Simulation summary

## TiGe2O6 (C2, No. 5), -2% (010) biaxial strain
DFT (PBE) results
remark: doubtful
harmonic mean of the directional hole effective masses: 4.494 m₀

## Li2ZnSnSe4 (I-4)
GLLB-SC results
harmonic mean of the directional hole effective masses: 0.507 m₀

## Zn2InAl3O8 (R-3m, No. 166)
DFT (PBE) results
harmonic mean of the directional hole effective masses: 1.855 m₀

## eitelite Na2MgC2O6
DFT (r2SCAN) results
remark: doubtful
harmonic mean of the directional hole effective masses: 6.715 m₀

## ordered In0.5Al0.5P (P-4m2, No. 115)
DFT (PBEsol) results
harmonic mean of the directional hole effective masses: 0.252 m₀

## AsGa2BN4 (Pm, No. 6)
DFT (PBE) results
harmonic mean of the directional hole effective masses: 0.886 m₀

## Li2SbPO6 (R-3, No. 148)
r2SCAN+rVV10 results
harmonic mean of the directional hole effective masses: 2.093 m₀

## ordered W0.75Mo0.25O3 (I4mm, No. 107), 6 GPa
DFT (PBEsol) results
remark: doubtful
harmonic mean of the directional hole effective masses: 1.604 m₀

## cubic perovskite CaHfO3
DFT (r2SCAN) results
remark: doubtful
harmonic mean of the directional hole effective masses: 1.253 m₀

## ordered Ge0.1Si0.9 (R3m, No. 160)
GFN1-xTB (tight binding) results
harmonic mean of the directional hole effective masses: 0.288 m₀
Voigt–Reuss–Hill shear modulus: 45.19 GPa
Young's modulus (Voigt–Reuss–Hill average): 114.8 GPa
elastic constant C11: 150.3 GPa
elastic constant C12: 53.47 GPa

## NaOH (Pbcm, No. 57)
DFT (PBEsol) results
remark: doubtful
harmonic mean of the directional hole effective masses: 1.335 m₀

## AgNbO3 (Pm-3m, No. 221)
AM05 results
harmonic mean of the directional hole effective masses: 1.536 m₀

## wurtzite CdSe
DFT (PBEsol) results
harmonic mean of the directional hole effective masses: 0.165 m₀
Voigt–Reuss–Hill shear modulus: 14.81 GPa
Young's modulus (Voigt–Reuss–Hill average): 40.60 GPa
elastic constant C11: 73.00 GPa
elastic constant C12: 44.56 GPa
measured: hole mass 0.6 m_e (density-of-states), shear modulus 15.3 GPa, Young's modulus 50 GPa, C11 74.1 GPa (hexagonal, single crystal, constant electric field), C12 45.2 GPa (hexagonal, single crystal, constant electric field)

## AuCl, sheet
WC results
harmonic mean of the directional hole effective masses: 0.548 m₀

## BAlN2 (P-4m2, No. 115), -1% (001) biaxial strain
PBE+D3(BJ) results
remark: doubtful
harmonic mean of the directional hole effective masses: 0.725 m₀

## LaZnPO (P4/nmm, No. 129)
DFT (LDA) results
harmonic mean of the directional hole effective masses: 0.397 m₀

## BaSrTi2O6 (P4mm, No. 99)
DFT (PBEsol) results
remark: doubtful
harmonic mean of the directional hole effective masses: 1.148 m₀

## YNaOS (P3m1, No. 156)
DFT (PBEsol) results
remark: doubtful
harmonic mean of the directional hole effective masses: 4.726 m₀

## ordered MgTe0.75Se0.25 (P-43m, No. 215)
revTPSS results
harmonic mean of the directional hole effective masses: 0.459 m₀

## SnBiSbTe4, 2D form
DFT (PBE) results
harmonic mean of the directional hole effective masses: 0.205 m₀

## InGaAlP3 (P3m1, No. 156)
RPBE+SOC results
harmonic mean of the directional hole effective masses: 0.266 m₀

## Pb2ZrTiO6 (Amm2, No. 38), -1% uniaxial strain parallel to [010]
DFT (LDA) results
harmonic mean of the directional hole effective masses: 0.557 m₀

## HfZrTi2O8 (Pm), +1.6% biaxial strain in the (001) plane, other dimensions held
PBE+U results
remark: doubtful
harmonic mean of the directional hole effective masses: 2.671 m₀

## Cs2Se (P63/mmc), at 2 GPa
rVV10 results
harmonic mean of the directional hole effective masses: 0.749 m₀

## Cr4GeS8 (F-43m)
DFT (r2SCAN) results
remark: doubtful: the run may have ended in a false, metastable or unconverged electronic or spin state
harmonic mean of the directional hole effective masses: 4.900 m₀

## ZrSi2O6 (C222, No. 21)
DFT (PBEsol) results
remark: doubtful
harmonic mean of the directional hole effective masses: 1.931 m₀

## ordered Na0.25Li0.75H (Pmmm, No. 47), +1.5% biaxial strain in (100), no Poisson relaxation
DFT (PBE) results
harmonic mean of the directional hole effective masses: 0.679 m₀
E_strain: 0.869 meV/atom
average in-plane stress (tensile positive): 1.254 GPa

## ordered GaP0.4As0.6 (I-4m2, No. 119), -2.4% biaxial strain in (001), no Poisson relaxation
DFT (PBE) results
harmonic mean of the directional hole effective masses: 0.124 m₀
E_strain: 13.31 meV/atom
average in-plane stress (tensile positive): -4.130 GPa

## ScGa3Al2As6 (P3m1, No. 156)
DFT (PBEsol) results
harmonic mean of the directional hole effective masses: 0.257 m₀

## ordered Hf0.6Zr0.4S2 (P-3m1, No. 164)
vdW-DF results
harmonic mean of the directional hole effective masses: 0.646 m₀

## Ga5AlP6 (Cm), +2.25% shear strain between [001] and [010]
DFT (PBEsol) results
remark: doubtful: the result may have an error that comes from the set-up or the analysis
harmonic mean of the directional hole effective masses: 0.234 m₀

## Mg3ZnCd2S3Se3 (Cm), +1.5% uniaxial strain along [010]
DFT (PBE) results
harmonic mean of the directional hole effective masses: 0.414 m₀
E_strain: 0.842 meV/atom
axial stress under uniaxial loading (tensile positive): 0.770 GPa